Simulation summary

Within HSE06-D3(BJ)//r2SCAN+rVV10, the etch reaction ZrF4(s) + 4 CF3COOH(g) → Zr(CF3COO)4(g) + 4 HF(g) of ZrF4 bulk (C2/c) (remark: only r2SCAN+rVV10 has a lab check's verdict) is found to have an overall reaction energy per atom removed of 3.18 eV. Within HISS, a tungsten-on-hafnium substitution (W_{Hf}) in ZrHfO4 (Pc) (M_tot = 3 μ_B at q = -1, M_tot = 2 μ_B at q = -2) (remark: one charge is never the lowest (negative U); from an extrapolated curve; such values missed their lab check) is found to have a relaxation energy (charge -2, from the geometry of charge -1) of 1.07 eV and a Huang Rhys factor (charge -2, from the geometry of charge -1) of 33.